| formula | symmetry | system | theory | result |
|---|---|---|---|---|
| C16H4Cl4N4 | #2 | at 1.5 GPa | MVS | theoretical band gap 1.7 eV |
| SnPbMg2Se2Te2 | #156 | -3% biaxial strain parallel to (0001), zero out-of-plane strain | r²SCAN | hole conductivity effective mass (directional harmonic mean) 0.505 m_0; median of the energy distribution of optical transitions 4.112 eV; total energy per atom referenced to zero strain 15.79 meV per atom; average in-plane stress (σxx + σyy)/2 (tensile > 0) -2.739 GPa |